Relaxed structures from a DFT study of these cases:
- a 2-atom Au cluster on hydroxylated monoclinic HfO2(-111), with 2.3 terminal OH and 2.3 bridging OH per nm²
- a single Au adatom on hydroxylated monoclinic HfO2(-111), with 2.3 terminal OH and 2.3 bridging OH per nm²
- a 3-atom Au cluster on hydroxylated monoclinic HfO2(-111), with 2.3 terminal OH and 2.3 bridging OH per nm²
- a 4-atom Au cluster on hydroxylated monoclinic HfO2(-111), with 2.3 terminal OH and 2.3 bridging OH per nm²
- a 5-atom Au cluster on hydroxylated monoclinic HfO2(-111), with 2.3 terminal OH and 2.3 bridging OH per nm²
- a 6-atom Au cluster on hydroxylated monoclinic HfO2(-111), with 2.3 terminal OH and 2.3 bridging OH per nm²

They can include metastable forms and reference structures, such as a clean host or a free molecule. Learned potentials proposed many of the starting structures, and made any amorphous part.

A slab (Au3H12Hf36O78, net moment 1 μB), relaxed in r2SCAN+rVV10 with the first 45 atoms held:
129
Lattice="11.8704 0 0 -4.9449 11.0328 0 0 0 29.8" pbc="T T F"
H 5.752 0.768 2.002
H 0.146 4.445 2.002
H 6.412 8.123 2.002
O 6.536 0.736 2.554
O 0.931 4.414 2.554
O 7.197 8.091 2.554
H 7.313 2.318 2.788
H 1.708 5.995 2.788
H -3.897 9.673 2.788
O 7.826 3.063 3.194
O 2.221 6.74 3.194
O -3.384 10.418 3.194
O 10.59 0.437 3.717
O 4.985 4.115 3.717
O -0.62 7.792 3.717
O 4.18 0.523 3.891
O -1.425 4.201 3.891
O 4.84 7.878 3.891
O 1.743 1.993 4.308
Hf 9.5 2.306 4.263
O 8.008 5.67 4.308
Hf 3.895 5.984 4.263
O 2.403 9.348 4.308
Hf -1.71 9.662 4.263
Hf 6.26 0.164 4.484
O 8.253 0.694 4.527
Hf 3.756 2.563 4.467
Hf 0.655 3.842 4.484
O 2.648 4.372 4.527
Hf -1.849 6.241 4.467
Hf 6.92 7.519 4.484
O -2.957 8.05 4.527
Hf 4.416 9.918 4.467
Hf 0.508 0.409 4.787
Hf 6.773 4.087 4.787
Hf 1.168 7.764 4.787
O 5.818 2.115 5.187
O 0.212 5.793 5.187
O 6.478 9.47 5.187
O -0.556 2.245 5.378
O 5.71 5.923 5.378
O 0.105 9.6 5.378
O 8.502 3.201 5.728
O 2.897 6.879 5.728
O -2.708 10.556 5.728
O 3.699 2.775 6.43
O -1.906 6.448 6.44
O 4.367 10.128 6.435
O 6.614 0.14 6.78
O 1.003 3.837 6.798
O 7.285 7.514 6.799
O 0.208 0.298 6.948
O 6.466 3.976 6.937
O 0.865 7.654 6.941
Hf 5.494 1.976 7.291
Hf -0.127 5.662 7.312
Hf 6.157 9.336 7.295
Hf 5.997 5.959 7.53
Hf 0.389 9.633 7.544
O 4.22 0.415 7.597
Hf -0.27 2.285 7.579
O -1.383 4.086 7.625
O 4.883 7.772 7.586
O 9.632 1.667 7.683
O 4.021 5.362 7.68
Hf 2.91 7.18 7.743
O -1.591 9.042 7.689
Hf -2.699 10.862 7.747
Hf 8.516 3.476 7.756
Hf 8.359 0.112 7.984
Hf 2.756 3.795 7.977
Hf -2.834 7.469 8.012
O 1.772 1.81 8.342
O 8.027 5.46 8.344
O 2.434 9.15 8.346
O 7.233 1.937 8.485
O 1.635 5.637 8.521
O -3.979 9.317 8.545
O 4.543 2.999 8.839
O -1.06 6.67 8.873
O 5.21 10.325 8.864
O -0.277 2.531 9.617
O 5.98 6.263 9.559
O 0.4 9.93 9.562
O 8.798 3.469 9.919
O 3.222 7.211 9.905
O -2.409 10.914 9.904
O 2.435 3.667 10.087
O -3.208 7.353 10.101
O 3.084 11.013 10.081
Hf 1.467 1.689 10.502
Hf 7.714 5.331 10.454
Hf 2.134 9.054 10.499
O 5.601 1.4 10.724
Hf 7.599 1.918 10.814
Hf 4.497 3.206 10.801
O 0.032 5.054 10.814
Hf 1.999 5.62 10.752
Hf -3.594 9.303 10.771
Hf 5.155 10.575 10.822
Hf -1.106 6.904 10.882
O 0.925 7.463 10.947
O 6.284 8.752 10.891
O 0.258 0.082 11.02
O 6.492 3.769 10.968
Hf 5.003 7.151 11.036
Hf -0.594 10.849 11.027
Hf -1.283 3.476 11.144
O -1.543 8.967 11.305
O 9.673 1.526 11.398
O -2.366 5.324 11.375
O 4.046 5.257 11.411
O 3.272 1.671 11.572
O 3.917 9.017 11.573
O 0.467 2.655 12.112
O 6.666 6.317 12.1
O 1.073 10.073 12.092
H 7.24 6.975 12.528
H 1.587 10.803 12.521
H 0.952 3.308 12.641
O 7.295 1.374 12.74
O 1.803 5.214 12.832
O -3.674 8.776 12.858
H 8.054 1.438 13.329
H 2.622 5.242 13.338
H 7.448 9.015 13.413
Au -0.032 6.064 13.644
Au -2.192 7.351 13.642
Au 9.849 4.323 13.868

A slab (Au3H12Hf36O78, net moment 1 μB), relaxed in r2SCAN+rVV10 with the first 45 atoms held:
129
Lattice="11.8704 0 0 -4.9449 11.0328 0 0 0 29.8" pbc="T T F"
H 5.752 0.768 2.002
H 0.146 4.445 2.002
H 6.412 8.123 2.002
O 6.536 0.736 2.554
O 0.931 4.414 2.554
O 7.197 8.091 2.554
H 7.313 2.318 2.788
H 1.708 5.995 2.788
H -3.897 9.673 2.788
O 7.826 3.063 3.194
O 2.221 6.74 3.194
O -3.384 10.418 3.194
O 10.59 0.437 3.717
O 4.985 4.115 3.717
O -0.62 7.792 3.717
O 4.18 0.523 3.891
O -1.425 4.201 3.891
O 4.84 7.878 3.891
O 1.743 1.993 4.308
Hf 9.5 2.306 4.263
O 8.008 5.67 4.308
Hf 3.895 5.984 4.263
O 2.403 9.348 4.308
Hf -1.71 9.662 4.263
Hf 6.26 0.164 4.484
O 8.253 0.694 4.527
Hf 3.756 2.563 4.467
Hf 0.655 3.842 4.484
O 2.648 4.372 4.527
Hf -1.849 6.241 4.467
Hf 6.92 7.519 4.484
O -2.957 8.05 4.527
Hf 4.416 9.918 4.467
Hf 0.508 0.409 4.787
Hf 6.773 4.087 4.787
Hf 1.168 7.764 4.787
O 5.818 2.115 5.187
O 0.212 5.793 5.187
O 6.478 9.47 5.187
O -0.556 2.245 5.378
O 5.71 5.923 5.378
O 0.105 9.6 5.378
O 8.502 3.201 5.728
O 2.897 6.879 5.728
O -2.708 10.556 5.728
O 3.707 2.773 6.434
O -1.906 6.452 6.43
O 4.359 10.126 6.44
O 6.624 0.158 6.799
O 1.009 3.818 6.78
O 7.269 7.514 6.798
O 0.205 0.298 6.941
O 6.473 3.976 6.948
O 0.861 7.653 6.937
Hf 5.498 1.98 7.295
Hf -0.112 5.653 7.291
Hf 6.138 9.34 7.312
Hf -0.271 2.277 7.544
Hf 0.391 9.637 7.53
O 4.223 0.417 7.586
O -1.385 4.093 7.598
Hf 5.995 5.963 7.579
O 4.882 7.764 7.625
O 9.619 1.687 7.687
Hf 8.511 3.506 7.747
O 4.027 5.344 7.682
O -1.584 9.04 7.678
Hf -2.695 10.858 7.743
Hf 2.91 7.154 7.756
Hf 8.376 0.115 8.012
Hf 2.754 3.789 7.984
Hf -2.849 7.473 7.977
O 1.774 1.795 8.346
O 8.038 5.487 8.343
O 2.422 9.139 8.344
O 7.232 1.961 8.542
O 1.627 5.615 8.486
O -3.97 9.314 8.522
O -1.062 6.677 8.839
O 4.55 2.969 8.864
O 5.205 10.348 8.873
O -0.261 2.574 9.562
O 5.987 6.208 9.617
O 0.375 9.94 9.559
O 8.801 3.558 9.904
O 3.194 7.147 9.919
O -2.384 10.888 9.905
O 2.424 3.658 10.081
O -3.171 7.344 10.088
O 3.057 11.031 10.102
Hf 1.473 1.699 10.498
Hf 7.732 5.366 10.501
Hf 2.109 9.009 10.454
O -0.005 5.078 10.721
Hf 7.617 1.947 10.775
Hf 4.495 3.219 10.822
Hf 1.994 5.596 10.812
Hf -1.109 6.883 10.801
O 6.296 8.732 10.812
Hf -3.607 9.297 10.752
O 0.264 0.107 10.947
O 5.624 1.397 10.892
Hf 5.159 10.581 10.882
Hf -1.253 3.493 11.027
O 6.523 3.759 11.018
O 0.887 7.447 10.968
Hf -0.603 10.827 11.036
Hf 4.983 7.153 11.144
O 9.667 1.611 11.305
O 4.067 5.204 11.397
O -1.561 8.935 11.412
O 3.898 9.002 11.377
O 3.256 1.661 11.572
O -2.333 5.348 11.572
O 0.414 2.719 12.092
O 6.733 6.332 12.111
O 1.059 9.993 12.099
H 0.927 3.451 12.518
H 1.632 10.645 12.537
H 7.217 6.985 12.641
O 1.688 5.05 12.739
O -3.805 8.889 12.832
O 7.537 1.428 12.861
H 2.447 5.109 13.328
H -2.987 8.918 13.337
H 6.784 1.661 13.411
Au 9.02 0.004 13.642
Au 6.231 9.742 13.644
Au 4.253 7.99 13.867

A slab (Au3H12Hf36O78, net moment 1 μB), relaxed in r2SCAN+rVV10 with the first 45 atoms held:
129
Lattice="11.8704 0 0 -4.9449 11.0328 0 0 0 29.8" pbc="T T F"
H 5.752 0.768 2.002
H 0.146 4.445 2.002
H 6.412 8.123 2.002
O 6.536 0.736 2.554
O 0.931 4.414 2.554
O 7.197 8.091 2.554
H 7.313 2.318 2.788
H 1.708 5.995 2.788
H -3.897 9.673 2.788
O 7.826 3.063 3.194
O 2.221 6.74 3.194
O -3.384 10.418 3.194
O 10.59 0.437 3.717
O 4.985 4.115 3.717
O -0.62 7.792 3.717
O 4.18 0.523 3.891
O -1.425 4.201 3.891
O 4.84 7.878 3.891
O 1.743 1.993 4.308
Hf 9.5 2.306 4.263
O 8.008 5.67 4.308
Hf 3.895 5.984 4.263
O 2.403 9.348 4.308
Hf -1.71 9.662 4.263
Hf 6.26 0.164 4.484
O 8.253 0.694 4.527
Hf 3.756 2.563 4.467
Hf 0.655 3.842 4.484
O 2.648 4.372 4.527
Hf -1.849 6.241 4.467
Hf 6.92 7.519 4.484
O -2.957 8.05 4.527
Hf 4.416 9.918 4.467
Hf 0.508 0.409 4.787
Hf 6.773 4.087 4.787
Hf 1.168 7.764 4.787
O 5.818 2.115 5.187
O 0.212 5.793 5.187
O 6.478 9.47 5.187
O -0.556 2.245 5.378
O 5.71 5.923 5.378
O 0.105 9.6 5.378
O 8.502 3.201 5.728
O 2.897 6.879 5.728
O -2.708 10.556 5.728
O 3.699 2.762 6.434
O -1.906 6.44 6.433
O 4.359 10.13 6.444
O 6.622 0.146 6.8
O 1.002 3.824 6.779
O 7.27 7.511 6.789
O 0.206 0.295 6.944
O 6.468 3.97 6.942
O 0.868 7.657 6.941
Hf 5.495 1.978 7.301
Hf -0.114 5.654 7.294
Hf 6.135 9.346 7.315
Hf 5.993 5.958 7.542
Hf 0.394 9.637 7.548
O 4.223 0.414 7.617
Hf -0.273 2.277 7.551
O -1.383 4.091 7.626
O 4.88 7.766 7.617
O 9.626 1.678 7.68
O 4.018 5.362 7.666
O -1.591 9.041 7.665
Hf -2.696 10.854 7.746
Hf 8.511 3.485 7.751
Hf 2.905 7.171 7.754
Hf 8.379 0.104 8.029
Hf 2.753 3.797 7.977
Hf -2.85 7.468 7.972
O 8.035 5.473 8.341
O 1.764 1.803 8.351
O 2.433 9.156 8.372
O 7.239 1.942 8.518
O 1.625 5.623 8.496
O -3.973 9.304 8.526
O 4.538 3.018 8.836
O -1.057 6.695 8.837
O 5.204 10.334 8.885
O -0.3 2.534 9.585
O 5.984 6.215 9.576
O 0.367 9.872 9.581
O 8.795 3.529 9.918
O 3.187 7.175 9.911
O -2.394 10.881 9.903
O 2.416 3.66 10.082
O -3.187 7.331 10.075
O 3.115 11.016 10.154
Hf 1.455 1.687 10.499
Hf 7.727 5.356 10.491
Hf 2.117 9.029 10.516
O 5.566 1.385 10.668
O -0.015 5.088 10.713
Hf -3.616 9.288 10.742
Hf 7.543 1.946 10.817
Hf 4.469 3.208 10.803
Hf 1.978 5.606 10.807
Hf -1.116 6.9 10.799
O 6.272 8.718 10.79
O 0.249 0.081 10.923
Hf 5.155 10.489 10.929
Hf -1.265 3.52 11.034
O 6.479 3.776 10.969
O 0.89 7.452 11.009
Hf -0.606 10.834 11.037
Hf 4.987 7.111 11.056
O 4.047 5.236 11.408
O -1.582 8.928 11.401
O 9.604 1.685 11.49
O 3.25 1.658 11.569
O -2.348 5.361 11.564
O 3.901 8.93 11.565
O 0.405 2.72 12.081
O 6.668 6.325 12.1
O 1.06 10.07 12.093
H 0.919 3.44 12.527
H 7.199 7.02 12.547
H 1.553 10.822 12.516
O 7.124 1.411 12.726
O 1.672 5.031 12.725
O -3.804 8.573 12.759
H -2.955 8.553 13.214
H 2.415 5.028 13.333
Au 10.08 0.774 13.44
H 7.752 1.426 13.46
Au 6.634 9.764 13.874
Au 10.448 0.017 15.899

A slab (Au3H12Hf36O78, net moment 1 μB), relaxed in r2SCAN+rVV10 with the first 45 atoms held:
129
Lattice="11.8704 0 0 -4.9449 11.0328 0 0 0 29.8" pbc="T T F"
H 5.752 0.768 2.002
H 0.146 4.445 2.002
H 6.412 8.123 2.002
O 6.536 0.736 2.554
O 0.931 4.414 2.554
O 7.197 8.091 2.554
H 7.313 2.318 2.788
H 1.708 5.995 2.788
H -3.897 9.673 2.788
O 7.826 3.063 3.194
O 2.221 6.74 3.194
O -3.384 10.418 3.194
O 10.59 0.437 3.717
O 4.985 4.115 3.717
O -0.62 7.792 3.717
O 4.18 0.523 3.891
O -1.425 4.201 3.891
O 4.84 7.878 3.891
O 1.743 1.993 4.308
Hf 9.5 2.306 4.263
O 8.008 5.67 4.308
Hf 3.895 5.984 4.263
O 2.403 9.348 4.308
Hf -1.71 9.662 4.263
Hf 6.26 0.164 4.484
O 8.253 0.694 4.527
Hf 3.756 2.563 4.467
Hf 0.655 3.842 4.484
O 2.648 4.372 4.527
Hf -1.849 6.241 4.467
Hf 6.92 7.519 4.484
O -2.957 8.05 4.527
Hf 4.416 9.918 4.467
Hf 0.508 0.409 4.787
Hf 6.773 4.087 4.787
Hf 1.168 7.764 4.787
O 5.818 2.115 5.187
O 0.212 5.793 5.187
O 6.478 9.47 5.187
O -0.556 2.245 5.378
O 5.71 5.923 5.378
O 0.105 9.6 5.378
O 8.502 3.201 5.728
O 2.897 6.879 5.728
O -2.708 10.556 5.728
O 3.699 2.777 6.443
O -1.907 6.441 6.432
O 4.36 10.12 6.431
O 6.611 0.155 6.791
O 1.018 3.823 6.803
O 7.269 7.5 6.782
O 0.21 0.305 6.94
O 6.472 3.976 6.943
O 0.865 7.649 6.941
Hf 5.476 1.988 7.314
Hf -0.108 5.653 7.299
Hf 6.153 9.33 7.292
Hf -0.264 2.281 7.547
Hf 0.39 9.634 7.542
O 4.221 0.411 7.611
O -1.381 4.093 7.612
Hf 5.994 5.953 7.552
O 4.883 7.77 7.619
O 9.622 1.685 7.669
Hf 8.515 3.503 7.745
O 4.023 5.355 7.684
O -1.586 9.039 7.669
Hf 2.906 7.166 7.751
Hf -2.699 10.852 7.754
Hf 8.363 0.118 7.969
Hf 2.778 3.784 8.03
Hf -2.85 7.478 7.975
O 2.43 9.149 8.342
O 1.774 1.798 8.377
O 8.028 5.478 8.356
O 7.241 1.953 8.521
O 1.637 5.622 8.517
O -3.979 9.304 8.492
O -1.065 6.692 8.836
O 5.212 10.37 8.837
O 4.548 2.976 8.886
O -0.289 2.524 9.578
O 5.965 6.218 9.584
O 0.381 9.896 9.573
O 8.818 3.525 9.905
O 3.195 7.206 9.919
O -2.413 10.85 9.912
O -3.185 7.343 10.077
O 3.083 11.014 10.067
O 2.463 3.666 10.155
Hf 1.463 1.675 10.518
Hf 7.723 5.367 10.502
Hf 2.127 9.034 10.489
Hf 7.603 1.93 10.741
O -0.036 5.067 10.673
O 6.256 8.773 10.72
O 5.616 1.363 10.78
Hf 1.941 5.626 10.814
Hf -1.133 6.888 10.801
Hf -3.62 9.284 10.806
Hf 5.155 10.583 10.797
Hf 4.504 3.127 10.931
O 6.52 3.762 10.927
O 0.238 0.102 11.008
Hf -1.261 3.48 11.034
Hf 5.006 7.205 11.034
O 0.88 7.457 10.964
Hf -0.612 10.787 11.055
O 9.637 1.575 11.4
O -1.552 8.914 11.411
O 4.003 5.378 11.504
O 3.247 1.573 11.562
O -2.352 5.341 11.566
O 3.922 9.045 11.559
O 0.408 2.719 12.091
O 6.678 6.403 12.08
O 1.073 10.007 12.095
H 0.898 3.479 12.507
H 7.193 7.132 12.517
H 1.608 10.708 12.533
O 7.403 1.214 12.75
O 1.522 5.086 12.723
O 7.947 8.698 12.723
H 8.243 1.196 13.223
H -3.177 8.683 13.326
Au 4.449 4.487 13.427
H 2.169 5.088 13.442
Au 5.9 2.397 13.837
Au 4.709 3.68 15.86

A slab (Au3H12Hf36O78, net moment 1 μB), relaxed in r2SCAN+rVV10 with the first 45 atoms held:
129
Lattice="11.8704 0 0 -4.9449 11.0328 0 0 0 29.8" pbc="T T F"
H 5.752 0.768 2.002
H 0.146 4.445 2.002
H 6.412 8.123 2.002
O 6.536 0.736 2.554
O 0.931 4.414 2.554
O 7.197 8.091 2.554
H 7.313 2.318 2.788
H 1.708 5.995 2.788
H -3.897 9.673 2.788
O 7.826 3.063 3.194
O 2.221 6.74 3.194
O -3.384 10.418 3.194
O 10.59 0.437 3.717
O 4.985 4.115 3.717
O -0.62 7.792 3.717
O 4.18 0.523 3.891
O -1.425 4.201 3.891
O 4.84 7.878 3.891
O 1.743 1.993 4.308
Hf 9.5 2.306 4.263
O 8.008 5.67 4.308
Hf 3.895 5.984 4.263
O 2.403 9.348 4.308
Hf -1.71 9.662 4.263
Hf 6.26 0.164 4.484
O 8.253 0.694 4.527
Hf 3.756 2.563 4.467
Hf 0.655 3.842 4.484
O 2.648 4.372 4.527
Hf -1.849 6.241 4.467
Hf 6.92 7.519 4.484
O -2.957 8.05 4.527
Hf 4.416 9.918 4.467
Hf 0.508 0.409 4.787
Hf 6.773 4.087 4.787
Hf 1.168 7.764 4.787
O 5.818 2.115 5.187
O 0.212 5.793 5.187
O 6.478 9.47 5.187
O -0.556 2.245 5.378
O 5.71 5.923 5.378
O 0.105 9.6 5.378
O 8.502 3.201 5.728
O 2.897 6.879 5.728
O -2.708 10.556 5.728
O 3.699 2.765 6.431
O -1.906 6.444 6.431
O 4.36 10.133 6.442
O 6.623 0.146 6.802
O 1.005 3.823 6.781
O 7.272 7.512 6.791
O 0.207 0.298 6.944
O 6.469 3.973 6.941
O 0.869 7.66 6.941
Hf 5.498 1.976 7.299
Hf -0.111 5.653 7.292
Hf 6.137 9.345 7.314
Hf 5.996 5.958 7.542
Hf 0.397 9.637 7.547
O 4.225 0.416 7.609
Hf -0.27 2.276 7.551
O -1.381 4.093 7.617
O 4.881 7.767 7.608
O 9.629 1.678 7.685
O 4.02 5.362 7.671
O -1.589 9.041 7.671
Hf -2.694 10.858 7.746
Hf 8.512 3.488 7.75
Hf 2.906 7.174 7.754
Hf 8.382 0.106 8.029
Hf 2.755 3.8 7.976
Hf -2.848 7.472 7.97
O 8.036 5.473 8.341
O 1.765 1.802 8.354
O 2.435 9.154 8.374
O 7.242 1.945 8.517
O 1.627 5.626 8.493
O -3.97 9.308 8.524
O 4.54 3.013 8.837
O -1.054 6.691 8.838
O 5.208 10.33 8.885
O -0.297 2.543 9.582
O 5.99 6.228 9.572
O 0.373 9.884 9.577
O 8.802 3.532 9.918
O 3.194 7.177 9.912
O -2.389 10.884 9.904
O 2.421 3.667 10.078
O -3.182 7.337 10.07
O 3.121 11.022 10.152
Hf 1.46 1.691 10.5
Hf 7.734 5.359 10.488
Hf 2.124 9.033 10.516
O 5.573 1.391 10.679
O -0.007 5.095 10.723
Hf -3.607 9.289 10.742
Hf 7.551 1.95 10.814
Hf 4.475 3.212 10.801
Hf 1.986 5.609 10.807
Hf -1.109 6.905 10.797
O 6.279 8.724 10.793
O 0.257 0.087 10.922
Hf 5.161 10.492 10.93
Hf -1.258 3.525 11.033
O 6.487 3.781 10.963
O 0.899 7.458 11.006
Hf -0.599 10.838 11.035
Hf 4.995 7.114 11.056
O 4.056 5.239 11.409
O -1.571 8.932 11.4
O 9.612 1.694 11.496
O 3.256 1.664 11.566
O -2.342 5.367 11.56
O 3.909 8.933 11.562
O 0.413 2.725 12.081
O 6.678 6.329 12.097
O 1.069 10.074 12.092
H 0.929 3.454 12.517
H 7.215 7.024 12.538
H 1.561 10.832 12.509
O 7.14 1.411 12.724
O 1.684 5.025 12.724
O -3.794 8.568 12.758
H -2.945 8.548 13.214
H 2.43 5.012 13.329
Au 10.077 0.768 13.434
H 7.795 1.401 13.437
Au 6.619 9.748 13.861
Au 5.42 10.986 15.882

A slab (Au3H12Hf36O78, net moment 1 μB), relaxed in PBEsol with the first 45 atoms held:
129
Lattice="11.8704 0 0 -4.9449 11.0328 0 0 0 29.8" pbc="T T F"
H 5.752 0.768 2.002
H 0.146 4.445 2.002
H 6.412 8.123 2.002
O 6.536 0.736 2.554
O 0.931 4.414 2.554
O 7.197 8.091 2.554
H 7.313 2.318 2.788
H 1.708 5.995 2.788
H -3.897 9.673 2.788
O 7.826 3.063 3.194
O 2.221 6.74 3.194
O -3.384 10.418 3.194
O 10.59 0.437 3.717
O 4.985 4.115 3.717
O -0.62 7.792 3.717
O 4.18 0.523 3.891
O -1.425 4.201 3.891
O 4.84 7.878 3.891
O 1.743 1.993 4.308
Hf 9.5 2.306 4.263
O 8.008 5.67 4.308
Hf 3.895 5.984 4.263
O 2.403 9.348 4.308
Hf -1.71 9.662 4.263
Hf 6.26 0.164 4.484
O 8.253 0.694 4.527
Hf 3.756 2.563 4.467
Hf 0.655 3.842 4.484
O 2.648 4.372 4.527
Hf -1.849 6.241 4.467
Hf 6.92 7.519 4.484
O -2.957 8.05 4.527
Hf 4.416 9.918 4.467
Hf 0.508 0.409 4.787
Hf 6.773 4.087 4.787
Hf 1.168 7.764 4.787
O 5.818 2.115 5.187
O 0.212 5.793 5.187
O 6.478 9.47 5.187
O -0.556 2.245 5.378
O 5.71 5.923 5.378
O 0.105 9.6 5.378
O 8.502 3.201 5.728
O 2.897 6.879 5.728
O -2.708 10.556 5.728
O 3.7 2.778 6.429
O -1.906 6.45 6.44
O 4.369 10.13 6.434
O 6.614 0.145 6.78
O 1.002 3.839 6.8
O 7.285 7.517 6.799
O 0.211 0.299 6.946
O 6.47 3.976 6.934
O 0.868 7.655 6.938
Hf 5.492 1.972 7.284
Hf -0.13 5.66 7.307
Hf 6.157 9.332 7.289
Hf 6 5.963 7.528
Hf 0.393 9.637 7.541
O 4.216 0.416 7.59
Hf -0.267 2.288 7.58
O -1.387 4.086 7.621
O 4.88 7.773 7.578
O 9.632 1.672 7.683
O 4.022 5.367 7.683
Hf 2.905 7.182 7.743
O -1.59 9.045 7.691
Hf -2.703 10.86 7.748
Hf 8.511 3.478 7.758
Hf 8.361 0.117 7.984
Hf 2.757 3.8 7.979
Hf -2.83 7.473 8.016
O 1.769 1.81 8.346
O 8.021 5.463 8.348
O 2.427 9.154 8.347
O 7.231 1.937 8.489
O 1.635 5.637 8.52
O -3.978 9.313 8.546
O 4.543 2.998 8.833
O -1.059 6.671 8.869
O 5.215 10.331 8.856
O -0.284 2.526 9.618
O 5.974 6.268 9.554
O 0.393 9.936 9.559
O 8.793 3.471 9.919
O 3.214 7.215 9.903
O -2.417 10.909 9.906
O 2.437 3.668 10.083
O -3.202 7.355 10.101
O 3.089 11.018 10.072
Hf 1.461 1.686 10.502
Hf 7.703 5.335 10.459
Hf 2.127 9.062 10.5
O 5.6 1.41 10.724
Hf 2.001 5.627 10.741
Hf 7.6 1.923 10.801
Hf 4.49 3.204 10.793
O 0.031 5.058 10.802
Hf -3.59 9.3 10.769
Hf 5.153 10.573 10.814
Hf -1.106 6.901 10.883
O 6.282 8.76 10.878
O 0.263 0.076 11.049
O 6.488 3.769 10.98
Hf 5.003 7.155 11.034
O 0.924 7.466 10.954
Hf -0.589 10.85 11.031
Hf -1.283 3.478 11.149
O -1.552 8.974 11.324
O 9.668 1.53 11.402
O -2.364 5.322 11.363
O 4.035 5.264 11.414
O 3.273 1.672 11.561
O 3.92 9.025 11.56
O 0.475 2.675 12.106
O 6.666 6.343 12.083
O 1.086 10.1 12.076
H 7.232 7.071 12.466
H 1.615 10.879 12.478
H 0.975 3.378 12.585
O 7.287 1.288 12.714
O 1.795 5.136 12.814
O -3.718 8.593 12.839
H 8.066 1.313 13.294
H 2.631 5.171 13.311
H 7.518 8.968 13.472
Au -0.005 5.997 13.628
Au -2.187 7.251 13.633
Au 9.819 4.336 13.869

A slab (Au3H12Hf36O78, net moment 1 μB), relaxed in rev-vdW-DF2 with the first 45 atoms held:
129
Lattice="11.8704 0 0 -4.9449 11.0328 0 0 0 29.8" pbc="T T F"
H 5.752 0.768 2.002
H 0.146 4.445 2.002
H 6.412 8.123 2.002
O 6.536 0.736 2.554
O 0.931 4.414 2.554
O 7.197 8.091 2.554
H 7.313 2.318 2.788
H 1.708 5.995 2.788
H -3.897 9.673 2.788
O 7.826 3.063 3.194
O 2.221 6.74 3.194
O -3.384 10.418 3.194
O 10.59 0.437 3.717
O 4.985 4.115 3.717
O -0.62 7.792 3.717
O 4.18 0.523 3.891
O -1.425 4.201 3.891
O 4.84 7.878 3.891
O 1.743 1.993 4.308
Hf 9.5 2.306 4.263
O 8.008 5.67 4.308
Hf 3.895 5.984 4.263
O 2.403 9.348 4.308
Hf -1.71 9.662 4.263
Hf 6.26 0.164 4.484
O 8.253 0.694 4.527
Hf 3.756 2.563 4.467
Hf 0.655 3.842 4.484
O 2.648 4.372 4.527
Hf -1.849 6.241 4.467
Hf 6.92 7.519 4.484
O -2.957 8.05 4.527
Hf 4.416 9.918 4.467
Hf 0.508 0.409 4.787
Hf 6.773 4.087 4.787
Hf 1.168 7.764 4.787
O 5.818 2.115 5.187
O 0.212 5.793 5.187
O 6.478 9.47 5.187
O -0.556 2.245 5.378
O 5.71 5.923 5.378
O 0.105 9.6 5.378
O 8.502 3.201 5.728
O 2.897 6.879 5.728
O -2.708 10.556 5.728
O 3.695 2.773 6.445
O 4.362 10.126 6.449
O -1.911 6.448 6.455
O 6.618 0.142 6.797
O 1.006 3.838 6.815
O 7.288 7.513 6.814
O 0.207 0.294 6.965
O 6.466 3.972 6.953
O 0.864 7.649 6.958
Hf 5.493 1.974 7.306
Hf -0.128 5.661 7.329
Hf 6.157 9.334 7.31
O 4.217 0.413 7.621
Hf -0.268 2.284 7.609
O -1.387 4.084 7.65
Hf 5.998 5.958 7.557
O 4.879 7.769 7.61
Hf 0.392 9.632 7.57
O 9.631 1.662 7.701
O 4.019 5.357 7.696
O -1.591 9.034 7.706
Hf 8.51 3.471 7.775
Hf 2.904 7.173 7.763
Hf -2.705 10.853 7.767
Hf 8.358 0.106 8.018
Hf 2.755 3.788 8.011
Hf -2.837 7.463 8.046
O 1.772 1.804 8.374
O 8.025 5.457 8.379
O 2.431 9.146 8.38
O 7.229 1.933 8.525
O 1.628 5.629 8.564
O -3.983 9.307 8.578
O 4.549 2.995 8.875
O -1.058 6.662 8.914
O 5.215 10.322 8.899
O 5.969 6.247 9.601
O 0.388 9.914 9.603
O -0.287 2.516 9.658
O 3.219 7.204 9.944
O -2.41 10.904 9.942
O 8.802 3.468 9.961
O 2.433 3.656 10.132
O 3.082 11.004 10.127
O -3.21 7.341 10.15
Hf 1.463 1.679 10.549
Hf 7.714 5.323 10.507
Hf 2.128 9.043 10.55
O 5.601 1.389 10.767
Hf 1.996 5.612 10.808
Hf -3.594 9.296 10.832
Hf 7.6 1.912 10.871
Hf 4.494 3.194 10.851
O 0.022 5.043 10.866
Hf -1.117 6.887 10.936
O 6.281 8.74 10.928
Hf 5.15 10.561 10.871
O 6.491 3.76 11.041
O 0.92 7.452 11.022
O 0.255 0.073 11.089
Hf 5 7.138 11.098
Hf -0.595 10.837 11.09
Hf -1.285 3.465 11.216
O -1.547 8.954 11.369
O 9.667 1.516 11.47
O 4.037 5.247 11.482
O -2.38 5.315 11.474
O 3.272 1.658 11.638
O 3.913 9.006 11.641
O 0.48 2.648 12.172
O 6.664 6.312 12.165
O 1.075 10.066 12.156
H 7.24 6.981 12.602
H 1.594 10.814 12.585
H 0.98 3.328 12.68
O 7.28 1.347 12.806
O 1.788 5.137 12.894
O -3.69 8.77 12.929
H 8.041 1.396 13.409
H 2.62 5.159 13.398
H 7.459 9.064 13.509
Au -0.031 6.035 13.762
Au -2.172 7.381 13.762
Au 9.908 4.187 13.98
